Task: estimate the rev-vdW-DF2//r2SCAN+rVV10 result for the reaction O-H* + Zr(NEtMe)4 → O-Zr(NEtMe)3* + HNEtMe (first ligand exchange) on SiO₂(101) surface (α-cristobalite) bearing 4.9 OH/nm² as single silanols (periodic surface cell, 1.63 nm²) (remark: r2SCAN+rVV10 missed its lab check on barriers; no saddle was found; other bonds change too).
Answer: maximum uphill energy along the full pathway through desorption, from any state to any later one 0.31 eV